First-principles data

We ran r²SCAN on La<sub>2</sub>Rh<sub>4</sub>AgSn<sub>3</sub> (P-4m2, tetragonal) and found that its states at the Fermi level is 0.50 per eV per atom.
When La2Ir4BiSb3 (P-4m2) is calculated with r²SCAN, the log moment slope with log volume is 4.44 and the hydrostatic bulk modulus is 131 GPa.
When CrIr<sub>8</sub> (I4/mmm, tetragonal) is calculated with r²SCAN, the interband ε2 (3 eV) is 22 and the interband ε2 (5 eV) is 7.3.
We ran HSE on YVF<sub>5</sub> (C2/c, monoclinic) and found that its calculated band gap is 3.79 eV.
When Mg3CrN4 (Pmn21) is calculated with r²SCAN, the electrons per atom (filled shells, Cr 3d) is 4.2, the band centre from the valence band top (filled shells, Cr 3d) is -3.40 eV, the electrons per atom (filled shells, N 2p) is 4.5 and the band centre from the valence band top (filled shells, N 2p) is -2.14 eV.
We ran r²SCAN on α-Li<sub>3</sub>BN<sub>2</sub> and found that its mean electron mass is 0.75 electron masses.
When CaTiO<sub>3</sub> (P4mm, tetragonal) is calculated with r²SCAN, the mean Bader basin volume (Ca) is 12.3 Å³, the mean Bader basin volume (Ti) is 6.7 Å³ and the mean Bader basin volume (O) is 13.2 Å³.
We ran r²SCAN+rVV10 on beta-InSe (P63/mmc) and found that its mean Bader basin volume (In) is 24.5 Å³ and its mean Bader basin volume (Se) is 34.6 Å³.
We ran r²SCAN on TiFeIrAl (F-43m) and found that its bulk modulus is 231 GPa.
We ran r²SCAN+U on Ba<sub>5</sub>Co<sub>5</sub>O<sub>13</sub>Cl (C2/m, monoclinic) and found that its electron mass (along a) is 7.3 m_e and its electron mass (along b) is 7.8 m_e.
When C<sub>8</sub>H<sub>16</sub>Cl<sub>2</sub>S<sub>2</sub>Se (C2/c, monoclinic) is calculated with r²SCAN+rVV10, the elastic constant (C46) is 1.8 GPa.
We ran r²SCAN on Sc<sub>5</sub>Mg<sub>4</sub>Zn (P4/mmm, tetragonal) and found that its nearest neighbours (Sc–Zn) is 2.93 Å and its nearest neighbours (Sc–Mg) is 3.10 Å.
When La<sub>4</sub>RhPt (P2<sub>1</sub>/m, monoclinic) is calculated with r²SCAN, the interband ε2 (3 eV) is 10 and the interband ε2 (5 eV) is 8.1.
We ran r²SCAN on CaPd4InSn2 (R-3m) and found that its volume is 18.6 Å³ per atom.
When Sb2OSeS (C2/m) is calculated with r²SCAN+rVV10 shifted to the HSE06 gap, the refractive index at 589 nm (at 22° from a) is 3.34, the refractive index at 589 nm (at 36° from c) is 3.68 and the refractive index at 589 nm (along b) is 3.93.
When Na2TlPuBr8 (P2/m) is calculated with HSE, the calculated band gap is 1.69 eV.
We ran r²SCAN on Mg<sub>2</sub>PdAg (Fm-3m, cubic) and found that its shear modulus is 33.3 GPa, its Young's modulus is 88.5 GPa, its Poisson ratio is 0.33, its density is 6.50 g/cm³, its hydrostatic bulk modulus is 86.7 GPa and its universal anisotropy index is 2.2.
We ran r²SCAN on HfV3B4 (Pmm2) and found that its bulk modulus is 251 GPa.
We ran r²SCAN on SrCoSi<sub>2</sub> (Cmcm, orthorhombic) and found that its unscreened plasma energy of free electrons is 3.76 eV, its least unscreened plasma energy over polarisations is 2.84 eV, its lowest plasmon is 14.78 eV, its plasmonic quality −ε1/ε2 at 633 nm is 0.04, its sunlight absorbed by an opaque piece is 50 % and its daylight through a 10 nm film is 44 %.
When Ca<sub>12</sub>Au<sub>6</sub>Al (Im-3, cubic) is calculated with r²SCAN, the field gradient Vzz (Ca) is 1.57 ×10²¹ V/m², the field gradient's asymmetry (Ca) is 0.83, the quadrupole coupling size (Ca) is 1.55 MHz, the highest NQR line (Ca) is 0.307 MHz and the field gradient Vzz (Al) is 0.00 ×10²¹ V/m².
When Rb6HgF12 (R-3) is calculated with r²SCAN, the nearest neighbours (F–F) is 1.97 Å, the nearest neighbours (Hg–F) is 2.20 Å and the nearest neighbours (Rb–F) is 2.75 Å.
When Cu<sub>5</sub>Au (Cm, monoclinic) is calculated with r²SCAN, the electrons per atom (filled shells, Cu 3d) is 9.8, the band centre from the Fermi level (filled shells, Cu 3d) is -2.81 eV, the electrons per atom (filled shells, Au 5d) is 9.7 and the band centre from the Fermi level (filled shells, Au 5d) is -5.23 eV.
When K<sub>3</sub>CeY<sub>3</sub>Te<sub>8</sub> (R-3m, rhombohedral) is calculated with r²SCAN+rVV10, the mean Bader charge (K) is 0.80 e, the mean Bader charge (Ce) is 1.71 e, the mean Bader charge (Y) is 1.87 e and the mean Bader charge (Te) is -1.22 e.
When CrFe<sub>3</sub>Pt<sub>12</sub> (P4/mmm, tetragonal) is calculated with r²SCAN, the states at the Fermi level is 0.87 per eV per atom.
When TmBi (Fm-3m, cubic) is calculated with r²SCAN+rVV10, the energy of formation is -1.05 eV per atom.
When NbMn3B2 (P6/mmm) is calculated with r²SCAN, the absorption of a small sphere in water (400 to 700 nm) is 13 μm²/μm³ and the absorption of a small sphere in water (700 to 1350 nm) is 4.6 μm²/μm³.
We ran r²SCAN on RbNaF<sub>2</sub> (P4/nmm, tetragonal) and found that its mean Bader basin volume (Rb) is 27.2 Å³, its mean Bader basin volume (Na) is 7.8 Å³ and its mean Bader basin volume (F) is 18.1 Å³.
When Na2Co2(C2O4)3·2H2O (P21/c) is calculated with r²SCAN+U+rVV10 shifted to the HSE06 gap, the refractive index at 589 nm (at 8° from c) is 1.53, the refractive index at 589 nm (along b) is 1.66 and the refractive index at 589 nm (nearly perpendicular to the bc plane) is 1.70.
When HfNiRuZn (Pmmm) is calculated with r²SCAN, the permittivity at 633 nm (ε1) is 4.5 and the permittivity at 633 nm (ε2) is 31.
When Ca2IClF2 (P4mm) is calculated with r²SCAN+rVV10, the electron density of states mass is 0.86 m_e, the effective density of conduction states at 300 K is 2e+19 per cm³, the distance to the next conduction band is 0.00 eV, the hole mass is 0.83 m_e, the hole density of states mass is 4.8 m_e and the effective density of valence states at 300 K is 2.6e+20 per cm³.
We ran r²SCAN+rVV10 shifted to the HSE06 gap on trigonal CsKNpCl6 (P-31c) and found that its refractive index at long wavelengths is 1.66, its electronic permittivity is 2.75, its refractive index at 589 nm is 1.68, its birefringence at long wavelengths is 0.015, its birefringence at 589 nm is 0.016 and its Abbe number is 35.
We ran HSE on NaSrInCl<sub>6</sub> (P-31c, trigonal) and found that its calculated band gap is 4.95 eV.